* single Nb adatom at a type-A step edge (square microfacet) of Ir(111): PBEsol (remark: the same calculation in r2SCAN+rVV10 missed its lab check on metal adatoms) atomic adsorption energy at the ascending step edge, relative to the free atom (negative if bound) -9.368 eV
* isolated Pd adatom at a close-packed step edge of Ni(100): r2SCAN+rVV10 (remark: this method missed its lab check on metal adatoms) atomic adsorption energy at the ascending step edge, relative to the free atom (negative if bound) -4.644 eV
* a single Pt adatom at a close-packed step of Nb(110): r2SCAN+rVV10 (remark: this method missed its lab check on metal adatoms; the slab's magnetism may be an artefact) atomic adsorption energy at the ascending step edge, relative to the free atom (negative if bound) -7.610 eV
* a single Ti adatom at a B step (with a triangular microfacet) of Au(111): r2SCAN+rVV10 (remark: this method missed its lab check on metal adatoms; a lower site may have been missed; the adatom is metastable, as it's lower once it enters or rearranges the surface) atomic adsorption energy at the ascending step edge, relative to the free atom (negative if bound) -4.770 eV
* single Mo adatom at a type-A step edge (square microfacet) of Ag(111): r2SCAN+rVV10 (remark: this method missed its lab check on metal adatoms; the adatom is metastable, as it's lower once it enters or rearranges the surface) atomic adsorption energy at the ascending step edge, relative to the free atom (negative if bound) -2.626 eV
* isolated Ta adatom at a close-packed step edge of Pt(100): PBEsol (remark: the same calculation in r2SCAN+rVV10 missed its lab check on metal adatoms; the adatom is metastable, as it's lower once it enters or rearranges the surface) atomic adsorption energy at the ascending step edge, relative to the free atom (negative if bound) -10.508 eV
* a single Nb adatom at a B step (with a triangular microfacet) of Cu(111): PBEsol (remark: the same calculation in r2SCAN+rVV10 missed its lab check on metal adatoms; the adatom is metastable, as it's lower once it enters or rearranges the surface; functionals disagree on its spin) atomic adsorption energy at the ascending step edge, relative to the free atom (negative if bound) -5.275 eV
* single Ru atom adsorbed at the B step edge (triangular microfacet) of Mg(0001): r2SCAN+rVV10 (remark: this method missed its lab check on metal adatoms; the adatom is metastable, as it's lower once it enters or rearranges the surface; functionals disagree on its spin) atomic adsorption energy at the ascending step edge, relative to the free atom (negative if bound) -4.417 eV
* single Ti atom adsorbed at the B step edge (triangular microfacet) of Hf(0001): RPBE (remark: the same calculation in r2SCAN+rVV10 missed its lab check on metal adatoms; functionals disagree on its spin) atomic adsorption energy at the ascending step edge, relative to the free atom (negative if bound) -4.470 eV
* single Mn adatom at a type-A step edge (square microfacet) of Zn(0001): RPBE (remark: the same calculation in r2SCAN+rVV10 missed its lab check on metal adatoms; the adatom is metastable, as it's lower once it enters or rearranges the surface) atomic adsorption energy at the ascending step edge, relative to the free atom (negative if bound) -2.122 eV
* single Al atom adsorbed at the B step edge (triangular microfacet) of Rh(111): PBEsol (remark: the same calculation in r2SCAN+rVV10 missed its lab check on metal adatoms) atomic adsorption energy at the ascending step edge, relative to the free atom (negative if bound) -5.687 eV